The band of the O-H stretch of hydrogen-bonded OH bonded to Si (the higher in wavenumber of 2 such; one mode per cell) at the reacting site after the step O-H* + SiMe2(NMe2)2 → O-SiMe(NMe2)2* + CH4 on α-cristobalite SiO2(101) with 4.9 single silanols per nm² (1.6 nm² cell) was studied in GGA-PBEsol (remark: the product may have lower forms), where its average length of the stretching bonds equals 0.993 angstrom.

The band of the Si-H stretch of SiH bonded to C and two Si (one mode per cell) at the reacting site after the step Si2H6(g) → Si2H5* + H* (at the two atoms of one dimer (bare Si and bare C)) on pristine Si(001)(2×1) (cell covering 2.4 square nanometres) was studied in GGA-PBEsol (remark: the product may have lower forms), where its average length of the stretching bonds equals 1.509 angstrom.